DFT results

Ag_i in AlGa3P4 in P-43m (an ordered alloy) was studied in DD-RSH-CAM, where its shortest Ag–P separation, defect charge +1 equals 2.47 Å and its shortest Ag–P separation, defect charge -1 equals 2.32 Å.